First-principles data

ωB97X-D3(BJ) predicts that the reactant complex of the gas-phase protolysis Mo((CH3)3CN)2(N(CH3)2)2 + CH3CH(CH3)OH → Mo(CH3CH(CH3)O)((CH3)3CN)2(N(CH3)2) + HN(CH3)2 (multiplicity = 1) has a r(Mo–N) of the scissile bond of 1.98 Å, a Mo-N MBO (bond broken on reaction) of 0.71, a r(H–O) of the scissile bond of 0.98 Å, a H-O MBO (bond broken on reaction) of 0.92, a d(Mo–O) for the bond formed by the reaction of 3.77 Å and a bond order (Mayer) of the Mo–O bond formed on going from reactants to products of 0.05.
ωB97X-D3(BJ) predicts that the transition state of the gas-phase reaction Mo(N(CH3)2)4 + Si(NH2)4 → Mo(NHSi(NH2)3)(N(CH3)2)3 + HN(CH3)2 (singlet path; second reactant: a molecular model of an amino group; surface modeled: silicon nitride) (remark: another of the model's groups binds in the highest saddle, which may lie too low) has a bond-breaking Mo···N distance of 2.24 Å, a Mayer bond order of the scissile molybdenum–nitrogen bond of 0.51, a bond-breaking H···N distance of 1.21 Å, a Mayer bond order of the scissile hydrogen–nitrogen bond of 0.53, an incipient Mo–N bond distance of 2.33 Å and a Mayer bond order of the forming Mo-N bond of 0.40.
ωB97X-D3(BJ) predicts that the gas-phase reaction MoH2Cp2 + cyclo[NHSiH2NHSiH2] → MoH(cyclo[NSiH2NHSiH2])Cp2 + H2 (second reactant: a molecular model of a silazane ring of two Si; surface modeled: silicon nitride) has a length of the new molybdenum–nitrogen bond in the first reaction product of 2.08 Å, a Mayer bond index for the Mo-N bond formed in the first product of 0.72, a partial atomic charge (Hirshfeld) on Mo in product 1 of 0.50 e, an internuclear distance R(H–H) of the bond created in the second product of 0.76 Å and a Mayer bond order between the two newly bonded H atoms of the second product of 1.00.
B3LYP-D4/C-PCM predicts that the first transition state in the aqueous cleavage of the Mo-N bond of MoO2(OH)-NHMoO2OH (a cluster model of the oxidised surface of a nitride of Mo) by HF2⁻ (3 further explicit waters, etchant at 1 mol/L, a path on which the metal first binds the new group; at this point: Mo-F forms) has a d(Mo–N) for the bond to the leaving group of 2.090 Å, an imaginary-mode frequency ν_i (magnitude) of 53 cm^-1, a Mo···F distance for the bond being formed of 2.978 Å and an angle of the bond being formed to the leaving-group bond of 66 deg.
ωB97X-D3(BJ) predicts that the gas-phase protolysis Mo(N(CH3)2)4 + N2H4 → Mo(N(CH3)2)3(NH2NH) + HN(CH3)2 has a length of the new molybdenum–nitrogen bond in the first reaction product of 2.01 Å, a Mayer bond index for the Mo-N bond formed in the first product of 1.28, a partial atomic charge (Hirshfeld) on Mo in product 1 of 0.62 e, a d(H–N) of the new bond in the second product of 1.01 Å and a Mayer bond order (MBO) of the newly formed H–N bond in the second product of 0.98.